Calculated properties

Pt at a Σ = 13 (510)[001] symmetric tilt GB in body-centred cubic Mo, most favorable interstitial site, 1 solute per 0.76 nm² of boundary
functional: DFT (r2SCAN)
remark: this method missed its lab check
segregation energy from substitutional solution in bulk molybdenum (negative when the solute is bound): -0.26 eV